r²SCAN molecular dynamics gives one impact of a neutral 50 eV Ar atom on Si(111), with one CH3 on each top Si atom (incident along the normal, aimed at a point 0.1 Å from the highest Si atom, on a line that passes 0.96 Å from H 2.3 Å above the top and 0.99 Å from H 2.3 Å above the top, slab at 0 K) (remark: one trajectory, not a mean) a greatest recoil energy of any of the slab's H atoms of 2.92 eV.